Simulation summary

According to r2SCAN, Hf4CN3 (space group Pmmm) has a resistivity at 300 K of 14.8 μΩ cm.

At the HSE06 level, tetragonal Nb2Mn (space group I4/mmm) shows a volume of 15.5 Å³ per atom.

According to r2SCAN, tetragonal La2TiNbGe2 (space group P-4m2) (+2% biaxial (001) strain at constant perpendicular cell length) has a mean distance to the nearest neighbour of 2.890 Å, a shortest distance from Nb to its first shell of neighbours of 2.769 Å and a longest distance from Nb to its first shell of neighbours of 2.961 Å.

According to PBEsol, tetragonal MgTi2W (space group P4/mmm) has a volume of 17.3 Å³ per atom.

At the LDA+SOC level, cubic CsKGeCl6 (space group F-43m) shows an energy of formation of -1.61 eV per atom.

According to r2SCAN+D3(BJ)-ATM, tetragonal Zn2SnSe4 (space group P-42m) (remark: doubtful) has a static permittivity of 10.5.

At the rev-vdW-DF2 level, tetragonal Nb2TaRh (space group P4/mmm) shows an energy of formation of -0.22 eV per atom.

At the SCAN+rVV10 level, orthorhombic Ir2RhAl3 (space group Cmmm) (under biaxial strain of +2% in the (001) plane) shows a density of states within about 0.2 eV of the Fermi level of 0.343 states/eV per atom, an energy relative to the unstrained cell of 14.08 meV/atom and a mean in-plane stress, positive in tension of 8.509 GPa.